{"compound": "NiPtGe2", "space_group": "P21/m", "method": "r2SCAN meta-GGA", "formation energy from the elements [eV per atom]": -0.38}
{"compound": "Al5Si", "space_group": "Cmmm, orthorhombic", "system": "(001)-oriented surface", "method": "r2SCAN meta-GGA", "surface energy γ [J/m²]": 0.98}
{"compound": "Fe2YSi2", "space_group": "I4/mmm, tetragonal", "system": "(103)-oriented surface, spin-paired calculation", "method": "GGA-PBEsol", "E_vac − EF [eV]": 4.18}
{"compound": "Ba3SrI8", "space_group": "I4/mmm", "method": "diffusion Monte Carlo on cohesion (with LDA's fixed nodes, against r2SCAN)", "cohesive energy correction ΔE_coh from diffusion quantum Monte Carlo [eV per atom]": 0.06}
{"compound": "Chevrel-phase Mo6BaS8", "method": "GGA-PBEsol", "formation energy from the elements [eV per atom]": -0.99}
{"compound": "MgLiSbO4", "space_group": "P4122, tetragonal", "system": "(110)-oriented surface", "method": "r2SCAN+rVV10", "surface energy γ [J/m²]": 1.29}
{"compound": "C2H6PONSCl2", "space_group": "P-1, triclinic", "method": "HSE06 hybrid DFT", "calculated smallest direct gap [eV]": 5.35}
{"compound": "ZrTa3N6", "space_group": "P21/m", "method": "r2SCAN meta-GGA", "modulus of elasticity in shear [GPa]": 150, "elastic modulus [GPa]": 386}